Within rev-vdW-DF2, an ordered monolayer of the phosphonic acid C11H26NO3P (R-PO(OH)2 → RPO3H* + ½ H2, R = 11-aminoundecyl) on (100) face of bare copper (2-molecule cell, 5.26 molecules/nm²) (remark: a proton has passed between the heads, so the equation gives their average form) is found to have a number of gauche defects in the tails of 0 per cell, an average number of bonds to the surface of 2.5 per molecule and an average O(molecule)–Cu(surface) bond distance of 2.03 Å. Within rev-vdW-DF2, an ordered monolayer of the phosphonic acid C4H11O3P (R-PO(OH)2 → RPO3H* + H*, R = butyl, H* on a surface anion) on bare (010) facet of the β polymorph of Ga2O3 (3-molecule cell, 4.37 molecules/nm²) (remark: protons moved, so the layer isn't quite the equation's product) is found to have a number of gauche defects in the tails of 0 per cell, an average number of bonds to the surface of 1.67 per molecule and an average O(molecule)–Ga(surface) bond distance of 1.97 Å. An ordered monolayer of the phosphonic acid C18H39O3P (R-PO(OH)2 → RPO3H* + ½ H2, R = octadecyl) on bare Ru(0001) (4.54 molecules per nm², 2 per cell) was studied in rev-vdW-DF2, where its number of gauche defects in the tails equals 0 per cell, its average number of bonds to the surface equals 3 per molecule and its average O(molecule)–Ru(surface) bond distance equals 2.24 Å. Within rev-vdW-DF2, an ordered monolayer of the aminosilane C12H29NSi (O-H* + R-SiMe2(NMe2) → O-SiMe2R* + HNMe2, R = octyl) on hydroxylated (-111) surface of monoclinic ZrO2, with 4.5 bridging OH per square nanometre (1-molecule cell, 2.25 molecules/nm²) (remark: includes a rearrangement of the surface) is found to have a number of gauche defects in the tails of 0 per cell, an average number of bonds to the surface of 1 per molecule and an adsorbate–surface Si–O bond length of 1.66 Å. An ordered monolayer of the thiol C11H24S (R-SH → RS* + ½ H2, R = undecyl) on pristine RuAl(110) (1-molecule cell, 3.99 molecules/nm²) was studied in rev-vdW-DF2 (remark: r2SCAN+rVV10's magnetism here may be an artefact), where its number of gauche defects in the tails equals 0 per cell, its average number of bonds to the surface equals 2 per molecule and its average S(molecule)–Ru(surface) bond distance equals 2.33 Å. Within rev-vdW-DF2, an ordered monolayer of the thiol C6H5F9S (R-SH → RS* + ½ H2, R = 1H,1H,2H,2H-perfluorohexyl) on (111) face of bare platinum (1-molecule cell, 3 molecules/nm²) is found to have a number of gauche defects in the tails of 0 per cell, an average number of bonds to the surface of 2 per molecule and an average S(molecule)–Pt(surface) bond distance of 2.31 Å. An ordered monolayer of the carboxylic acid C13H23F3O2 (R-COOH → RCOO* + ½ H2, R = 12,12,12-trifluorododecyl) on (111) face of bare silver (1-molecule cell, 4.63 molecules/nm²) was studied in rev-vdW-DF2, where its number of gauche defects in the tails equals 0 per cell, its average number of bonds to the surface equals 3 per molecule and its average O(molecule)–Ag(surface) bond distance equals 2.36 Å. Within rev-vdW-DF2, an ordered monolayer of the thiol C11H25NS (R-SH → RS* + H*, R = 11-aminoundecyl, H* on a surface anion) on pristine GaN(10-10) (2-molecule cell, 2.43 molecules/nm²) is found to have a number of gauche defects in the tails of 0 per cell, an average number of bonds to the surface of 1.5 per molecule and an average S(molecule)–Ga(surface) bond distance of 2.42 Å.